- Fr2RbAsI6 [Fm-3m]: r2SCAN r2SCAN band gap without spin-orbit coupling 2.56 eV
- intermetallic Rh₂ZrGa [I4/mmm]: r2SCAN incompressibility 197 GPa